First-principles data

Task: estimate the r²SCAN+rVV10 result for K3(SH)S (P21/c).
Answer: magnetic moment per atom 0.00 μB per atom